DFT results

We ran r²SCAN on the (1 0 3) facet of AlMnY (Imma, #74) and found that its work function φ is 3.51 eV.